Simulation summary

## amorphous SiO2 with 4.1 OH per nm², band of the rock of CH3 bonded to C (mixed with the C-C stretch of CH2 bonded to C and Si; wag of CH2 bonded to C and Si; one mode per cell) at the reacting site after the step O-H* + O-Si(nPr)Cl2* → (O)2Si(nPr)Cl* + HCl (earlier: Si(nPr)Cl3 binds at O-H and loses Cl as HCl), 1.5 nm² cell
r2SCAN+rVV10 results
remark: one small patch, and a learned potential made the glass; the product may have lower forms
fraction of the band's vibrational character from the assigned motion: 37 %